First-principles data

We ran DD-PBE0 on HSE06 geometries on Tc on Ga's site in wurtzite GaN (charge +1, spin 1/2, about Cs symmetry) and found that its net unpaired spin on all gallium atoms combined is 0.07 electrons, its net unpaired spin on all nitrogen atoms combined is 0.16 electrons and its net unpaired spin on all technetium atoms combined is 0.77 electrons.

When the reaction H2 → H* + H* (dissociative adsorption) on clean α-quartz SiO2(0001) with its dangling bonds closed by Si-O-Si linkages (cell area 1.44 nm²) is calculated with HSE06-D3(BJ)//r²SCAN+rVV10 with a ωB97M-V cluster correction (remark: not checked against measurements; another bond may react more easily; may be largely strain), the E_rxn of the product vs. separated reactants is 2.44 eV.

We ran r²SCAN on the Co-Ti complex formed by replacing two Cu atoms with one Co and one Ti in copper (Cu) [Fm-3m] (supercell of 108 sites, pair distance 3.60 Å, ideal sites 3.57 Å apart, 4 shared host neighbours) (remark: this method missed its lab check on indium's pairs in Cu and Ag; a lower filling of the d orbitals may be missing) and found that its binding energy Eb (positive values indicate an attractive interaction) is 0.008 eV.

We ran r²SCAN on HSE06 geometries on the F_O–Al_Ti pair in rutile (titanium dioxide) (charge +1, spin 1/2, about C1 symmetry, nucleus: O with 3 Ti at 1.93 to 1.98 Å, 2.74 Å from the atom with the most spin, mean of 2 alike) and found that its ¹⁷O NQCC is 1.25 MHz and its integrated spin magnetization in the atom's Voronoi volume is 0.024 electrons.

When an ordered monolayer of the phosphonic acid C4H11O3P (R-PO(OH)2 → RPO3H* + ½ H2, R = butyl) on bare WC(0001), ending in W (molecular coverage 3.9 nm⁻², 2 per periodic cell) is calculated with optB88-vdW on rev-vdW-DF2 geometries (remark: not checked against measurements), the per-molecule reaction energy ΔEr (from the uncoated surface and gaseous reactant, ΔEr < 0 favorable) is -3.22 eV.

We ran harmonic transition-state theory on optB88-vdW//rev-vdW-DF2 on the reaction Ru(dmpd)2* → Ru(CH3C(CH)CHC(CH2)CH3)(dmpd)* + H* on Ru(0001) precovered with 10.1 H per nm² (1.59 nm² cell, dmpd: 2,4-dimethylpentadienyl) (remark: the same calculation in rev-vdW-DF2 missed its lab check on clean surfaces' barriers; the search may have missed a lower arrangement of the layer; any barrier to entering the layer is left out; may be too fast, as any rise to the separated fragments isn't counted) and found that its log10 of the reactive sticking coefficient at 300 °C, neglecting site blocking by the layer is 0.0.

When a Zn atom (bonded to 5 O; 2.50 Å from the defect) at interstitial H (charge -1; as a hydroxyl; nearest metals Zn at 2.3 Å, Zn at 2.4 Å, Zn at 2.5 Å, Zn at 2.5 Å and Zn at 2.5 Å) in a-In-Zn-O (cation ratio In:Zn = 1:3) is calculated with r²SCAN (remark: not checked against measurements; a learned potential made the glass; it may ionize in a larger cell; metals trap two of the electrons, and in HSE06 such forms are almost never as stable as charge +1; without the cell's charged background, about 0.2 eV higher per unit of positive charge; with the core hole its sign may differ), the Zn 1s BE shift (initial state only) vs. mean Zn BE of the defect-free film is -0.26 eV and the initial-state Zn 1s core-level binding energy shift relative to the same atom in the defect-free structure is 0.10 eV.

We ran HISS + transition-state theory with a kT/h prefactor on an O vacancy near the interface of a-SiO2 on ML MoS2 (8.0 Å into the amorphous SiO2 from interface 1, total charge 0, reaction: Si-Si + H2 → Si-H + H-Si) (remark: one path at one site in one model; may include a change elsewhere in the stack; not checked against measurements) and found that its log10(k_forward [s⁻¹]), ZPE included, at 125 °C is -15.7, its log10(k_forward [s⁻¹]), ZPE included, at 400 °C is -3.8, its log10 k_−1 (k_−1 in s⁻¹, reverse step, ZPE-corrected) at 125 °C is -29.7 and its log10 k_−1 (k_−1 in s⁻¹, reverse step, ZPE-corrected) at 400 °C is -12.0.

When the reaction 2 Pt(s) + SiH(CH3)3(g) → Pt2Si(s) + 1/2 C(s) + 5/2 CH4(g) is calculated with rev-vdW-DF2 (remark: not checked against measurements), the electronic energy change of the reaction, ΔE is -2.43 eV, the free energy of reaction, ΔGr, at 200 °C and a partial pressure of 1 bar for each gas is -3.15 eV, the free energy of reaction, ΔGr, at 300 °C and a partial pressure of 1 bar for each gas is -3.29 eV and the free energy of reaction, ΔGr, at 400 °C and a partial pressure of 1 bar for each gas is -3.44 eV.

When the N_O–N_O pair in hafnium silicate (HfSiO4) [I41/amd] (charge +1, spin 1/2, about C1 symmetry, nucleus: N with 1 N at 1.37 Å, 1 Si at 1.76 Å and 2 Hf at 2.25 to 2.39 Å, part of the defect, 1.37 Å from the atom with the most spin) is calculated with r²SCAN on HSE06 geometries (remark: a lower, rearranged state exists), the CQ(¹⁴N) is 4.44 MHz and the integrated spin magnetization in the atom's Voronoi volume is 0.228 electrons.

We ran r²SCAN on Fe_i migration in α-quartz germanium dioxide [P3121] (path: the lowest for long-range travel along one line, charge +3) (remark: the supercell may bias an open shell's anisotropy; not checked against measurements) and found that its lowest eigenvalue of the saddle-point elastic dipole tensor relative to the orientation-averaged ground state (positive for lattice expansion) is -3.5 eV, its middle principal value of the elastic dipole difference between the transition state and the orientational average of the ground state, positive for expansion is -1.2 eV and its largest eigenvalue of ΔPij = Pij(saddle) − ⟨Pij(ground state)⟩ averaged over orientations (positive for lattice expansion) is 5.4 eV.

When N2 on clean monoclinic HfO2(001) (associative (non-dissociative) adsorption at 0.95 nm⁻²) is calculated with rev-vdW-DF2//r²SCAN+rVV10 (remark: the surface is metastable, as it has a lower form), the Ead (negative values indicate attraction to the surface) is -0.32 eV.

We ran r²SCAN+rVV10 on initially bare Cu2O(111) after substitution of 2.4 O per nm², each by 2 Cl (1.24 nm² supercell) (remark: a rebuilt layer, which a real surface needn't reach) and found that its mean net atomic charge (Bader) of added Cl with 2 Cu neighbors is -0.52 e and its average Cl–Cu distance for added Cl with 2 bonded Cu neighbours is 2.195 Å.

When diffusion of C along the Σ9 (221)[1-10] symmetric tilt grain boundary of fcc Ir is calculated with RPBE (remark: the same calculation in r2SCAN missed its lab check), the solute segregation energy from the preferred site in bulk iridium (negative for binding) is -1.51 eV.

We ran LC-ωPBE-D3(BJ)/SMD//B3LYP-D4 on the aqueous cleavage of the Si-N bond of Si(OSi(OH)3)(OH)2-NHSiH3 (a cluster model of nitride with silica on it) by OH⁻ with N(CH3)4⁺ (3 additional explicit water molecules, 1 M preassociated etchant, associative pathway) (remark: this method missed its lab check; ωB97M-V's Si-N barriers are far below those from measured etch rates) and found that its Gibbs free energy of activation ΔG‡ at 25 °C for the greatest climb from the reactants or any previously reached minimum is 50.5 kJ mol⁻¹ and its log10 of the reaction rate per bond in 1/s from the Eyring equation at 25 °C with the preassociated etchant complex at 1 M is 3.9.

When the exit-channel complex of the protolysis Rh(OH)2F4(g) + H2O(g) → Rh(OH)3F3(g) + HF(g) (multiplicity = 4) is calculated with r²SCAN-D4//ωB97X-D3(BJ) (remark: not checked against measurements), the relative enthalpy ΔH at 298 K (isolated reactants taken as zero) is -18.5 kJ mol⁻¹.